Calculated properties

With r2SCAN, we obtain for FeCo2NiN in P4/mmm a N_3d(E_F) of Fe in states/(eV·Fe atom) of 0.64, a N_3d(E_F) of Co in states/(eV·Co atom) of 0.75, a N_3d(E_F) of Ni in states/(eV·Ni atom) of 0.81 and a N_2p(E_F) of N in states/(eV·N atom) of 0.17.